Q: What does revPBE+D3(BJ) give for trigonal ordered InP0.5As0.5 in P3m1 (remark: doubtful: the gap is so narrow that the bands may be crossed or inverted)?
A: The calculated smallest direct gap is 0.145 eV.

Q: What does DFT (PBE) give for rhombohedral ordered TlCl0.5Br0.5 in R-3m?
A: The calculated smallest direct gap is 2.079 eV.